DFT results

Ga5Sn2 (C2/m, no. 12)
functional: DFT (r2SCAN)
Ga–Ga nearest-neighbor distance: 2.50 Å
Ga–Sn nearest-neighbor distance: 2.90 Å

CaNi2In2 (C2/m, no. 12)
functional: DFT (r2SCAN)
Ni–Ni nearest-neighbor distance: 2.39 Å
Ni–In nearest-neighbor distance: 2.62 Å
Ca–Ni nearest-neighbor distance: 2.91 Å

tetragonal bilayer Ruddlesden–Popper La3Ni2O7
functional: r²SCAN+U
Ni–O nearest-neighbor distance: 1.93 Å
La–O nearest-neighbor distance: 2.37 Å

PtAg5 (P4/mmm, no. 123)
functional: DFT (r2SCAN)
Pt–Ag nearest-neighbor distance: 2.84 Å
Ag–Ag nearest-neighbor distance: 2.86 Å

Pt2NiIn (I4/mmm, no. 139)
functional: DFT (r2SCAN)
Pt–In nearest-neighbor distance: 2.76 Å
Pt–Ni nearest-neighbor distance: 2.76 Å

Ca4YS5 (I4/mmm, no. 139)
functional: DFT (r2SCAN)
Y–S nearest-neighbor distance: 2.78 Å
Ca–S nearest-neighbor distance: 2.82 Å

ordered Ba0.8Sr0.2Ag (P4/mmm, no. 123)
functional: DFT (r2SCAN)
Sr–Ag nearest-neighbor distance: 3.37 Å
Ba–Ag nearest-neighbor distance: 3.52 Å

DyPtP (P-6m2, no. 187)
functional: DFT (r2SCAN)
Pt–P nearest-neighbor distance: 2.37 Å
Dy–Pt nearest-neighbor distance: 3.06 Å